Relaxed structures from a DFT study of interstitial O near the interface of amorphous Al2O3 on amorphous SiO2

They can include metastable forms and reference structures, such as a clean host or a free molecule. Learned potentials proposed many of the starting structures, and made any amorphous part.

A periodic cell (Al52O149Si35, charge +2), relaxed in r2SCAN:
236
Lattice="11 0 0 0 11 0 0 0 24.3453" pbc="T T T"
Al 2.456 7.997 0.064
Al 2.391 3.057 0.25
O 2.812 6.219 0.169
Si 7.098 7.323 0.229
Al 4.169 0.501 0.402
O 4.158 8.597 0.375
O 0.989 2.016 0.48
Al 6.019 4.572 0.52
Si 8.905 5.137 0.466
O 2.652 10.663 0.497
Al 1.057 0.235 0.756
O 3.867 2.191 0.763
Al 10.46 2.819 0.91
O 9.234 1.625 1.118
O 6.058 6.412 1.127
Al 9.844 7.746 1.244
O 7.7 4.367 1.299
O 8.054 8.22 1.258
O 2.586 4.078 1.733
O 9.593 6.017 1.68
O 1.847 7.805 1.71
O 5.005 10.959 1.884
Al 2.332 5.957 1.976
Al 4.337 9.332 2.045
O 5.41 4.123 2.13
Al 3.99 3.141 2.365
O 10.895 3.579 2.447
O 0.744 10.749 2.471
Al 8.429 1.209 2.569
O 10.472 8.532 2.624
O 7.431 10.781 2.74
Al 5.411 6.531 2.826
O 5.684 8.361 2.778
Al 7.372 9.045 2.779
Al 1.281 9.027 2.886
Al 7.118 4.054 3.05
O 7.042 2.216 3.143
Al 10.269 5.154 3.076
Al 5.816 0.843 3.241
O 3.676 6.329 3.156
O 3.087 9.589 3.246
O 1.155 5.517 3.312
O 4.381 1.986 3.65
Al 1.197 3.633 3.716
O 9.664 1.346 3.84
O 8.769 4.182 3.835
Al 0.343 0.715 3.881
O 1.614 1.908 3.969
O 6.429 5.59 3.95
O 8.262 8.396 4.099
O 9.919 6.319 4.3
O 2.821 3.965 4.415
Al 10.114 8.033 4.355
O 0.926 8.466 4.544
Al 3.799 10.196 4.748
O 5.48 10.777 4.668
Al 2.924 5.718 4.771
Al 3.187 2.246 5.03
Al 9.409 2.574 5.143
O 10.976 3.517 5.213
Al 9.028 5.286 5.429
O 0.227 10.813 5.429
O 2.962 0.47 5.624
O 3.479 8.756 5.714
O 4.355 5.668 5.773
Al 6.152 5.972 5.769
Al 7.824 8.265 5.835
Al 1.788 8.264 6.033
O 7.912 6.445 6.104
O 6.017 7.772 6.112
O 7.93 10.107 6.082
Al 6.438 0.051 6.207
O 8.493 3.709 6.181
O 1.948 6.53 6.173
O 9.764 8.373 6.173
Al 9.628 10.564 6.369
O 9.606 1.397 6.508
O 6.585 1.702 6.536
Al 1.546 0.103 6.603
O 3.541 2.909 6.694
O 10.291 5.553 6.702
Al 10.961 3.986 6.951
O 6.089 4.582 6.972
Al 4.678 8.517 6.959
Al 7.14 3.186 7.149
Al 4.33 4.537 7.246
O 5.56 10.012 7.264
O 1.605 9.491 7.398
O 1.549 4.22 7.613
Al 9.806 6.97 7.63
O 1.253 1.465 7.656
Al 1.835 5.925 7.938
O 9.989 10.643 8.115
Al 2.508 2.796 8.228
Al 10.513 1.4 8.291
O 10.143 3.171 8.332
O 3.579 5.898 8.311
O 0.443 7.008 8.464
O 8.743 8.185 8.514
O 3.964 8.794 8.581
O 8.722 5.755 8.754
O 7.372 3.329 8.943
O 4.26 3.64 8.958
Al 2.382 9.404 9.049
Al 5.67 9.666 9.018
Al 8.893 9.788 9.194
Al 8.989 4.099 9.324
O 7.282 10.444 9.325
Al 7.734 7.054 9.41
O 6.199 7.963 9.61
O 5.03 0.2 9.697
Al 5.84 3.685 9.82
O 1.913 2.756 9.903
O 1.749 5.48 10.044
O 2.393 10.897 9.96
O 10.829 1.095 10.138
Al 3.744 5.362 10.11
Al 0.653 6.908 10.249
O 1.869 8.23 10.337
O 5.627 5.33 10.376
Al 6.644 0.712 10.513
Al 1.57 1.282 10.81
O 9.521 9.933 10.793
O 8.287 1.278 10.893
O 9.789 4.195 10.871
O 5.914 2.452 11.096
O 7.762 6.8 11.141
O 3.987 6.888 11.122
Al 4.014 10.885 11.09
Si 9.655 0.484 11.175
Al 1.503 3.999 11.214
Al 5.845 7.01 11.222
O 10.296 7.323 11.18
O 3.3 4.197 11.642
Si 2.937 8.024 11.629
O 3.716 9.362 11.83
O 5.805 10.961 11.929
O 3.076 1.039 12.033
O 0.937 2.447 12.172
O 7.593 4.022 12.215
Si 9.036 7.13 12.151
Si 9.172 4.334 12.37
O 0.899 5.115 12.461
Si 6.43 3.011 12.594
O 10.197 0.683 12.682
O 2.026 7.47 12.821
O 6.003 7.809 12.788
O 9.256 5.798 13.031
Si 3.688 4.06 13.245
O 8.565 8.301 13.152
Si 10.792 2.065 13.305
O 5.295 3.924 13.297
O 9.748 3.263 13.401
Si 6.082 0.29 13.494
O 6.849 1.737 13.501
Si 1.636 6.051 13.538
Si 3.227 1.143 13.671
Si 7.067 8.46 13.809
O 3.098 2.727 13.973
O 3.037 5.331 14.008
O 6.877 10.061 14.127
O 4.637 0.542 14.167
O 2.1 0.221 14.354
O 0.645 6.402 14.736
O 0.174 1.791 14.84
O 7.018 7.754 15.263
Si 1.081 0.653 15.54
O 0.239 10.421 16.109
Si 0.009 6.519 16.199
O 9.798 5.467 16.443
O 10.426 8.008 16.456
O 1.948 1.301 16.718
Si 6.85 7.853 16.862
Si 10.716 9.39 17.236
O 1.176 6.2 17.254
O 5.402 7.246 17.261
O 7.051 9.432 17.315
O 8.122 1.203 17.567
O 7.824 6.774 17.573
O 1.629 3.656 17.741
Si 8.851 5.549 17.762
O 8.193 4.047 17.943
O 3.109 8.119 17.86
O 9.434 9.989 17.992
Si 7.957 10.601 18.045
Si 1.9 2.118 18.089
Si 1.871 5.163 18.258
O 3.451 5.549 18.274
Si 4.203 6.997 18.282
O 0.748 9.125 18.441
Si 8.049 2.542 18.552
O 3.318 1.978 18.869
Si 2.256 8.971 18.921
O 9.765 6.069 19.01
O 2.94 10.41 19.031
O 0.797 1.418 19.09
O 6.601 2.323 19.289
O 7.333 10.782 19.548
O 9.172 2.43 19.746
O 1.144 5.259 19.712
O 4.673 7.239 19.835
Si 3.409 0.696 19.857
Si 6.403 0.964 20.162
O 4.902 0.458 20.314
Si 10.698 5.73 20.291
O 2.332 8.201 20.354
Si 0.846 1.281 20.72
O 2.386 0.932 21.116
Si 9.786 3.088 21.101
O 9.759 4.672 21.085
Si 3.646 7.555 21.052
O 0.343 2.696 21.306
O 10.821 0.228 21.38
O 0.036 6.793 21.432
O 6.761 1.309 21.688
O 3.319 6.226 21.912
O 4.318 8.64 22.056
O 10.022 8.959 22.16
O 8.951 2.552 22.382
Si 0.07 7.83 22.648
Si 10.146 10.473 22.648
Si 7.924 1.394 22.738
O 1.572 8.327 22.996
O 8.628 10.994 22.967
O 2.5 3.991 23.178
Si 3.408 5.308 23.228
Si 5.047 9.151 23.371
O 6.445 8.333 23.539
O 5.145 10.73 23.52
O 4.929 4.939 23.588
O 6.564 3.105 23.758
O 8.023 6.167 23.884
O 10.921 10.536 24.043
O 10.508 7.33 24.083
O 7.083 1.94 24.185
O 9.981 4.148 24.235

A periodic cell (Al52O149Si35), relaxed in r2SCAN:
236
Lattice="11 0 0 0 11 0 0 0 24.3453" pbc="T T T"
Al 2.439 7.992 0.038
O 2.771 6.214 0.124
Al 2.444 3.064 0.248
Si 7.116 7.252 0.213
Al 4.226 0.507 0.418
Al 6.029 4.34 0.429
Si 8.919 5.061 0.442
O 4.16 8.532 0.372
O 1.07 2.013 0.49
O 2.714 10.626 0.58
Al 1.11 0.24 0.786
O 3.836 2.155 0.858
Al 10.527 2.764 0.944
O 6.123 6.361 1.136
O 9.487 1.465 1.24
O 7.716 4.281 1.249
Al 9.843 7.707 1.218
O 8.069 8.19 1.233
O 9.614 5.969 1.65
O 2.616 4.109 1.712
O 1.849 7.788 1.699
Al 2.353 5.95 1.945
O 5.039 10.927 1.899
Al 4.321 9.318 2.018
O 5.427 4.097 2.127
Al 3.99 3.148 2.411
O 10.947 3.583 2.47
O 0.765 10.725 2.494
Al 8.471 1.174 2.55
O 10.477 8.495 2.603
Al 7.37 9.017 2.743
Al 5.436 6.492 2.775
O 5.683 8.341 2.758
O 7.456 10.753 2.752
Al 1.286 9.009 2.874
Al 7.128 4.025 3.003
O 7.08 2.189 3.142
Al 10.278 5.135 3.064
O 3.7 6.319 3.122
Al 5.856 0.818 3.23
O 3.096 9.554 3.253
O 1.222 5.516 3.368
O 4.412 1.955 3.671
Al 1.208 3.612 3.746
O 8.778 4.184 3.814
Al 0.326 0.698 3.882
O 9.642 1.303 3.914
O 6.434 5.567 3.941
O 1.61 1.883 4.006
O 8.261 8.379 4.082
O 9.936 6.302 4.286
Al 10.111 8.018 4.333
O 2.874 3.921 4.365
O 0.917 8.462 4.535
Al 2.903 5.702 4.701
Al 3.816 10.178 4.735
O 5.497 10.755 4.67
Al 3.21 2.21 5.029
Al 9.409 2.542 5.174
O 10.977 3.494 5.233
Al 9.014 5.268 5.396
O 0.226 10.8 5.442
O 2.981 0.443 5.635
O 4.328 5.654 5.742
Al 6.134 5.956 5.735
O 3.481 8.745 5.716
Al 7.823 8.248 5.812
Al 1.789 8.258 6.013
O 7.902 6.426 6.08
O 1.938 6.523 6.149
O 6.013 7.754 6.112
O 7.939 10.093 6.083
Al 6.442 0.038 6.203
O 8.471 3.697 6.166
O 9.755 8.329 6.163
Al 9.626 10.587 6.369
Al 1.548 0.095 6.598
O 9.594 1.4 6.566
O 6.557 1.685 6.559
O 3.524 2.902 6.691
O 10.272 5.537 6.687
Al 10.949 3.982 6.958
O 6.067 4.575 6.961
Al 4.678 8.505 6.958
Al 7.119 3.177 7.134
Al 4.306 4.536 7.217
O 5.568 9.994 7.262
O 1.608 9.478 7.392
O 1.539 4.22 7.614
Al 9.795 6.968 7.595
O 1.252 1.452 7.662
Al 1.829 5.928 7.894
O 10.004 10.615 8.114
Al 2.494 2.793 8.222
Al 10.495 1.393 8.276
O 10.144 3.176 8.344
O 3.564 5.902 8.293
O 0.435 6.992 8.443
O 8.74 8.175 8.509
O 3.964 8.793 8.583
O 8.707 5.746 8.739
O 7.358 3.326 8.934
O 4.24 3.647 8.954
Al 2.38 9.4 9.037
Al 5.669 9.658 9.011
Al 8.89 9.778 9.187
Al 8.975 4.096 9.314
O 7.279 10.443 9.315
Al 7.731 7.046 9.399
O 6.199 7.957 9.606
O 5.018 0.187 9.697
Al 5.824 3.683 9.804
O 1.91 2.748 9.905
O 2.383 10.888 9.963
O 10.81 1.094 10.132
Al 3.728 5.357 10.089
O 1.744 5.473 10.059
Al 0.648 6.897 10.222
O 1.861 8.223 10.32
O 5.615 5.324 10.367
Al 6.638 0.704 10.502
Al 1.548 1.274 10.8
O 9.52 9.922 10.781
O 8.271 1.274 10.902
O 9.771 4.193 10.865
O 5.897 2.451 11.086
O 7.759 6.779 11.128
O 3.981 6.883 11.108
Al 3.998 10.872 11.091
Si 9.636 0.468 11.163
Al 1.5 3.994 11.221
Al 5.842 7.004 11.21
O 10.295 7.294 11.162
O 3.299 4.189 11.643
Si 2.922 8.009 11.616
O 3.691 9.351 11.835
O 5.79 10.96 11.923
O 3.059 1.017 12.051
Si 9.036 7.114 12.132
O 0.926 2.423 12.167
O 7.58 4.022 12.209
Si 9.162 4.329 12.364
O 0.89 5.052 12.502
Si 6.419 3.009 12.58
O 10.184 0.663 12.674
O 2.003 7.442 12.796
O 5.999 7.806 12.772
O 9.245 5.789 13.03
O 8.571 8.299 13.12
Si 3.682 4.065 13.243
Si 10.774 2.047 13.292
O 5.29 3.92 13.297
O 9.724 3.24 13.385
Si 6.081 0.287 13.483
O 6.841 1.737 13.49
Si 1.615 6.03 13.535
Si 3.227 1.144 13.685
Si 7.074 8.453 13.78
O 3.098 2.73 13.976
O 3.035 5.337 14.01
O 6.884 10.058 14.103
O 4.641 0.542 14.169
O 2.121 0.246 14.427
O 0.633 6.412 14.734
O 0.149 1.78 14.83
O 7.044 7.753 15.236
Si 1.058 0.675 15.576
O 0.247 10.408 16.108
Si 10.974 6.545 16.188
O 9.793 5.461 16.444
O 10.353 8.025 16.42
O 1.835 1.353 16.793
Si 6.872 7.879 16.833
O 1.156 6.308 17.25
O 5.403 7.329 17.224
Si 10.699 9.38 17.23
O 7.093 9.459 17.265
O 8.12 1.234 17.596
O 7.806 6.774 17.557
O 1.733 3.775 17.672
Si 8.837 5.555 17.762
O 3.204 8.355 17.906
O 8.168 4.059 17.971
O 9.452 10.028 17.999
Si 7.965 10.623 18.046
Si 1.91 2.246 18.117
Si 1.881 5.276 18.237
O 3.439 5.722 18.25
Si 4.225 7.149 18.281
O 0.731 9.05 18.414
Si 8.039 2.554 18.611
O 3.358 2.025 18.814
O 9.759 6.102 18.987
Si 2.219 9.042 18.981
O 0.81 1.733 19.212
O 2.673 10.548 19.239
O 6.617 2.306 19.378
O 7.321 10.752 19.533
O 1.143 5.299 19.688
O 9.183 2.47 19.776
O 4.719 7.303 19.834
Si 3.39 0.82 19.903
O 4.883 0.425 20.229
Si 6.405 0.916 20.214
Si 10.7 5.789 20.271
O 2.34 8.165 20.34
Si 0.873 1.423 20.822
Si 3.661 7.542 21.049
O 9.796 4.732 21.075
O 2.463 1.27 21.177
Si 9.642 3.158 21.186
O 0.081 0.115 21.318
O 0.001 6.904 21.367
O 0.123 2.624 21.59
O 6.728 1.101 21.753
O 3.331 6.194 21.868
O 4.312 8.617 22.067
O 9.978 9.035 22.215
O 8.547 2.868 22.322
Si 0.05 7.894 22.632
Si 10.26 10.564 22.622
Si 7.807 1.53 22.842
O 8.874 0.333 22.887
O 1.575 8.345 22.959
O 2.567 3.968 23.16
Si 3.447 5.306 23.215
Si 5.056 9.099 23.387
O 6.452 8.272 23.528
O 5.133 10.67 23.535
O 4.965 5.031 23.598
O 6.172 2.829 23.826
O 8.084 6.132 23.863
O 0.059 10.532 24.003
O 10.539 7.333 24.062
O 7.124 1.793 24.325
O 10.026 4.076 24.252

A periodic cell (Al52O149Si35, charge +1, net moment 1 μB), relaxed in HSE06:
236
Lattice="11 0 0 0 11 0 0 0 24.3453" pbc="T T T"
Al 2.441 7.992 0.077
O 2.795 6.222 0.17
Al 2.411 3.067 0.262
Si 7.097 7.319 0.252
Al 4.154 0.501 0.448
O 4.144 8.588 0.395
O 1.016 2.027 0.504
Al 5.985 4.581 0.541
Si 8.892 5.117 0.476
O 2.649 10.652 0.561
Al 1.055 0.25 0.792
O 3.86 2.189 0.814
Al 10.472 2.798 0.952
O 9.322 1.571 1.191
O 6.064 6.413 1.153
O 7.669 4.351 1.278
Al 9.835 7.735 1.255
O 8.051 8.213 1.281
O 2.592 4.104 1.721
O 9.602 6 1.675
O 1.834 7.793 1.723
O 5.013 10.946 1.906
Al 2.338 5.954 1.983
O 5.397 4.113 2.148
Al 4.327 9.33 2.059
Al 3.958 3.166 2.436
O 10.921 3.593 2.471
O 0.738 10.742 2.502
Al 8.453 1.205 2.591
O 10.471 8.517 2.634
Al 5.414 6.538 2.841
O 5.682 8.364 2.789
Al 7.369 9.048 2.797
O 7.437 10.782 2.765
Al 1.276 9.02 2.9
Al 7.114 4.046 3.045
O 7.049 2.211 3.143
Al 10.263 5.142 3.086
O 3.682 6.334 3.152
Al 5.828 0.836 3.254
O 3.086 9.573 3.266
O 1.2 5.51 3.37
O 4.386 1.958 3.667
Al 1.194 3.624 3.748
O 8.761 4.21 3.814
Al 0.331 0.704 3.909
O 9.653 1.331 3.904
O 6.419 5.582 3.949
O 1.601 1.899 4.007
O 8.263 8.392 4.108
O 2.875 3.927 4.346
O 9.932 6.311 4.302
Al 10.114 8.023 4.368
O 0.922 8.461 4.556
Al 2.907 5.699 4.744
O 5.484 10.765 4.679
Al 3.805 10.186 4.76
Al 3.192 2.216 5.038
Al 9.425 2.536 5.205
O 10.971 3.511 5.234
Al 9.02 5.272 5.415
O 0.221 10.797 5.45
O 2.959 0.45 5.636
O 3.486 8.746 5.724
O 4.339 5.645 5.753
Al 6.139 5.957 5.763
Al 7.83 8.246 5.843
Al 1.797 8.252 6.036
O 7.897 6.424 6.084
O 6.016 7.753 6.126
O 7.94 10.094 6.091
Al 6.447 0.039 6.217
O 8.478 3.695 6.165
O 1.95 6.518 6.171
O 9.754 8.334 6.181
Al 9.626 10.579 6.39
O 6.578 1.688 6.535
Al 1.54 0.089 6.616
O 9.605 1.393 6.568
O 3.519 2.907 6.686
O 10.274 5.544 6.698
Al 10.95 3.99 6.97
O 6.073 4.564 6.955
Al 4.684 8.51 6.968
Al 7.127 3.173 7.138
Al 4.317 4.526 7.233
O 5.571 9.996 7.268
O 1.618 9.476 7.402
O 1.541 4.217 7.612
Al 9.806 6.961 7.629
O 1.253 1.456 7.662
Al 1.839 5.915 7.939
O 10.006 10.62 8.124
Al 2.497 2.795 8.223
Al 10.505 1.395 8.29
O 10.139 3.175 8.342
O 3.581 5.887 8.297
O 0.443 6.985 8.463
O 8.748 8.176 8.516
O 3.973 8.789 8.585
O 8.714 5.751 8.745
O 7.362 3.33 8.929
O 4.256 3.631 8.947
Al 5.682 9.65 9.022
Al 2.393 9.395 9.052
Al 8.9 9.776 9.202
Al 8.975 4.098 9.319
O 7.287 10.429 9.323
Al 7.743 7.05 9.412
O 6.208 7.948 9.604
O 5.037 0.181 9.697
Al 5.832 3.675 9.812
O 1.921 2.748 9.902
O 1.759 5.471 10.037
O 2.395 10.89 9.956
O 10.825 1.094 10.131
Al 3.747 5.354 10.092
Al 0.655 6.891 10.248
O 1.87 8.216 10.328
O 5.623 5.317 10.364
Al 6.652 0.693 10.509
Al 1.563 1.274 10.798
O 9.539 9.925 10.787
O 8.285 1.265 10.886
O 9.761 4.194 10.866
O 5.919 2.444 11.088
O 7.762 6.777 11.135
O 3.991 6.878 11.102
Al 4.011 10.873 11.082
Si 9.65 0.47 11.161
Al 1.523 3.992 11.217
Al 5.849 6.996 11.208
O 10.293 7.297 11.169
O 3.315 4.187 11.636
Si 2.942 8.007 11.615
O 3.71 9.348 11.81
O 5.796 10.957 11.923
O 3.072 1.018 12.034
Si 9.037 7.109 12.142
O 0.941 2.428 12.161
O 7.59 4.008 12.231
Si 9.167 4.326 12.368
O 0.916 5.08 12.468
Si 6.431 2.993 12.587
O 10.195 0.674 12.666
O 2.037 7.449 12.806
O 5.993 7.795 12.766
O 9.254 5.784 13.031
O 8.559 8.28 13.138
Si 3.696 4.051 13.237
Si 10.79 2.051 13.285
O 5.298 3.902 13.296
O 9.752 3.249 13.387
Si 6.081 0.275 13.484
O 6.845 1.72 13.495
Si 1.644 6.03 13.524
Si 3.235 1.134 13.666
Si 7.057 8.439 13.78
O 3.106 2.717 13.961
O 3.05 5.321 14.001
O 6.874 10.042 14.103
O 4.641 0.532 14.164
O 2.118 0.224 14.374
O 0.666 6.397 14.727
O 0.163 1.768 14.82
O 6.992 7.741 15.235
Si 1.085 0.661 15.539
O 0.283 10.413 16.12
Si 0.016 6.531 16.179
O 9.817 5.471 16.432
O 10.422 8.017 16.419
O 1.916 1.351 16.715
Si 6.85 7.858 16.83
O 1.185 6.252 17.243
Si 10.726 9.378 17.223
O 5.405 7.281 17.269
O 7.074 9.44 17.26
O 8.125 1.214 17.532
O 7.816 6.772 17.533
O 1.672 3.719 17.721
Si 8.851 5.562 17.733
O 8.193 4.057 17.915
O 3.153 8.213 17.896
O 9.449 10.007 17.958
Si 7.969 10.608 17.994
Si 1.916 2.182 18.074
Si 1.872 5.224 18.253
O 3.444 5.625 18.292
Si 4.215 7.061 18.3
O 0.732 9.076 18.44
Si 8.054 2.549 18.52
O 3.348 2.009 18.814
O 9.748 6.105 18.982
Si 2.236 8.998 18.951
O 0.824 1.535 19.112
O 2.809 10.476 19.099
O 6.619 2.321 19.276
O 7.334 10.773 19.489
O 9.187 2.448 19.701
O 1.118 5.296 19.693
Si 3.401 0.758 19.84
O 4.691 7.269 19.855
Si 6.404 0.944 20.111
O 4.899 0.444 20.222
Si 10.672 5.77 20.267
O 2.344 8.21 20.369
Si 0.878 1.378 20.736
O 9.72 4.709 21.036
O 2.436 1.099 21.119
Si 9.745 3.129 21.066
Si 3.654 7.56 21.068
O 0.291 2.746 21.342
O 10.915 0.26 21.378
O 10.997 6.816 21.426
O 6.744 1.208 21.653
O 3.323 6.225 21.913
O 4.32 8.635 22.085
O 10.054 9.01 22.135
O 8.841 2.63 22.309
Si 0.055 7.851 22.645
Si 10.212 10.516 22.634
Si 7.91 1.403 22.681
O 8.706 0.067 22.941
O 1.564 8.309 23.005
O 2.527 3.989 23.186
Si 3.417 5.316 23.237
Si 5.035 9.149 23.404
O 4.937 4.987 23.602
O 6.438 8.341 23.578
O 5.113 10.725 23.554
O 6.477 3.05 23.726
O 8.022 6.167 23.903
O 10.977 10.551 24.026
O 7.056 1.948 24.124
O 10.47 7.371 24.074
O 9.96 4.113 24.265

A periodic cell (Al52O149Si35), relaxed in HSE06:
236
Lattice="11 0 0 0 11 0 0 0 24.3453" pbc="T T T"
Al 2.121 8.854 0.04
Al 5.388 1.051 0.099
Al 2.471 2.874 0.12
O 0.947 2.02 0.32
O 2.981 6.179 0.316
Si 7.044 7.508 0.294
O 3.94 8.966 0.263
Si 8.857 5.308 0.429
O 4.098 2.19 0.466
O 10.488 9.844 0.47
Al 5.962 4.913 0.596
O 2.11 10.561 0.669
Al 10.499 2.924 0.848
Al 0.425 0.381 0.958
Al 9.889 7.955 1.101
O 7.618 4.467 1.158
O 5.987 6.625 1.21
O 8.066 8.385 1.234
O 9.694 1.412 1.264
O 9.511 6.186 1.647
O 1.806 8.123 1.624
Al 3.654 10.259 1.566
O 5.113 0.247 1.704
O 2.594 3.6 1.76
Al 2.379 6.462 1.915
O 5.41 4.145 2.065
Al 4.163 2.965 2.152
O 10.867 3.621 2.416
Al 8.55 1.269 2.595
O 10.504 8.536 2.612
O 0.54 10.947 2.702
Al 7.429 9.122 2.842
O 7.497 10.871 2.763
O 1.182 5.598 2.863
Al 1.195 9.274 2.894
O 7.112 2.307 3.01
Al 7.115 4.17 2.982
Al 10.299 5.261 2.953
Al 5.402 6.841 2.958
O 5.836 8.497 3.015
Al 5.932 0.903 3.233
Al 1.51 3.759 3.161
O 3.646 6.56 3.219
O 3.029 9.963 3.163
O 4.415 2.03 3.621
O 8.732 4.479 3.677
O 1.638 2.09 3.927
O 6.32 5.641 3.939
O 9.544 1.399 4.046
Al 0.294 0.995 4.077
O 8.4 8.426 4.105
Al 10.19 8.02 4.335
O 2.753 4.15 4.411
O 10.203 6.29 4.357
O 0.962 8.608 4.529
Al 3.85 10.351 4.666
O 5.544 10.886 4.665
Al 3.034 5.822 4.784
Al 3.136 2.408 4.98
Al 9.115 5.22 5.335
Al 9.351 2.355 5.52
O 10.864 3.2 5.511
O 2.973 0.586 5.6
O 3.557 8.864 5.602
O 0.225 10.954 5.553
O 4.393 5.763 5.845
Al 6.208 5.975 5.767
Al 7.885 8.241 5.805
O 7.993 6.416 6.01
Al 1.875 8.38 5.967
O 8.353 3.686 6.069
O 1.99 6.641 6.126
O 7.967 10.058 6.123
Al 6.503 0.064 6.214
O 6.104 7.764 6.172
O 9.828 8.361 6.206
Al 9.684 10.424 6.499
Al 1.607 0.186 6.632
O 6.568 1.709 6.565
O 3.503 3.016 6.684
O 10.285 5.473 6.726
O 9.422 1.22 6.84
Al 4.727 8.576 6.874
O 6.08 4.629 7.027
Al 10.959 3.923 7.066
Al 7.085 3.205 7.162
Al 4.322 4.587 7.276
O 5.596 10.043 7.262
O 1.706 9.537 7.365
Al 9.803 6.912 7.616
O 1.526 4.261 7.706
O 1.269 1.477 7.752
Al 1.825 5.973 7.824
O 10.139 10.468 8.231
Al 2.506 2.844 8.263
O 3.516 5.888 8.349
Al 10.5 1.314 8.373
O 10.114 3.114 8.417
O 0.449 6.963 8.47
O 8.764 8.12 8.542
O 4.007 8.764 8.516
O 8.701 5.7 8.758
O 7.333 3.312 8.964
O 4.241 3.632 8.982
Al 2.44 9.39 9.022
Al 5.716 9.614 8.999
Al 8.939 9.707 9.26
O 7.325 10.386 9.341
Al 8.956 4.055 9.362
Al 7.741 7.005 9.425
O 6.22 7.924 9.639
O 5.063 0.119 9.725
Al 5.811 3.653 9.855
O 1.927 2.744 9.957
O 2.43 10.864 9.972
Al 3.701 5.347 10.137
O 10.832 1.032 10.205
O 1.751 5.461 10.212
Al 0.674 6.881 10.247
O 1.895 8.213 10.307
O 5.605 5.294 10.41
Al 6.669 0.639 10.53
Al 1.584 1.248 10.815
O 8.29 1.228 10.93
O 9.736 4.164 10.914
O 9.512 9.874 10.873
O 5.918 2.41 11.127
O 4.003 6.878 11.123
Al 4.022 10.828 11.104
Si 9.645 0.421 11.227
O 7.778 6.747 11.156
Al 5.855 6.97 11.233
O 10.319 7.256 11.202
Al 1.526 3.962 11.299
Si 2.929 7.985 11.621
O 3.327 4.153 11.704
O 3.677 9.329 11.879
O 3.1 1.001 12.045
O 5.806 10.909 11.952
O 0.941 2.363 12.204
Si 9.052 7.076 12.163
O 7.577 3.979 12.3
Si 9.158 4.293 12.417
Si 6.425 2.947 12.63
O 0.912 4.942 12.637
O 10.167 0.636 12.739
O 2.007 7.369 12.774
O 6.007 7.742 12.81
O 9.258 5.756 13.067
O 8.569 8.24 13.172
Si 10.785 2.017 13.325
Si 3.699 4.012 13.298
O 9.739 3.208 13.431
O 5.298 3.84 13.368
Si 6.073 0.226 13.514
O 6.839 1.669 13.534
Si 1.661 5.981 13.577
Si 3.226 1.094 13.678
Si 7.07 8.394 13.819
O 3.096 2.672 14.009
O 3.083 5.301 14.064
O 6.865 9.995 14.143
O 4.627 0.481 14.188
O 2.087 0.167 14.344
O 0.724 6.429 14.79
O 0.169 1.745 14.864
O 7.022 7.711 15.287
Si 1.079 0.601 15.533
O 0.231 10.389 16.135
Si 0.026 6.504 16.218
O 9.825 5.433 16.417
O 10.411 7.978 16.481
O 1.978 1.248 16.688
Si 6.87 7.792 16.884
O 1.155 6.194 17.317
O 5.435 7.175 17.301
Si 10.711 9.354 17.26
O 7.072 9.367 17.36
O 8.158 1.139 17.561
O 1.657 3.636 17.639
O 7.853 6.711 17.579
Si 8.865 5.472 17.724
O 8.201 3.972 17.855
O 3.145 8.059 17.855
Si 1.887 2.105 18.028
O 9.441 9.943 18.048
Si 7.959 10.558 18.076
Si 1.878 5.112 18.245
O 3.456 5.493 18.264
Si 4.22 6.934 18.302
O 0.768 9.075 18.435
Si 8.011 2.495 18.509
O 3.262 1.952 18.865
Si 2.281 8.91 18.901
O 0.723 1.455 18.985
O 9.762 5.909 19.006
O 2.948 10.362 18.956
O 6.511 2.289 19.119
O 7.293 10.802 19.555
O 1.152 5.108 19.702
Si 3.358 0.643 19.814
O 9.041 2.424 19.788
O 4.668 7.148 19.859
Si 6.339 1.01 20.112
O 4.853 0.458 20.282
Si 10.716 5.611 20.274
O 2.352 8.152 20.33
Si 0.734 1.169 20.587
O 10.688 0.013 21.04
O 2.259 0.807 21.016
O 9.816 4.588 21.142
Si 3.65 7.515 21.077
Si 9.687 3.008 21.165
O 0.208 2.479 21.343
O 0.049 6.769 21.316
O 6.677 1.532 21.579
O 3.327 6.254 22.008
O 4.306 8.688 21.976
O 9.806 8.801 22.091
Si 9.87 10.367 22.259
O 8.861 2.534 22.465
Si 10.966 7.745 22.575
O 8.441 10.969 22.627
Si 7.731 1.426 22.769
O 1.39 8.424 22.918
O 2.542 4.023 23.213
Si 3.457 5.339 23.348
Si 4.941 9.261 23.315
O 5.092 10.832 23.282
O 5.019 4.909 23.543
O 6.321 8.467 23.608
O 10.835 10.633 23.618
O 7.892 6.326 23.891
O 10.426 7.171 23.975
O 6.977 1.667 24.164
O 9.883 4.233 24.24
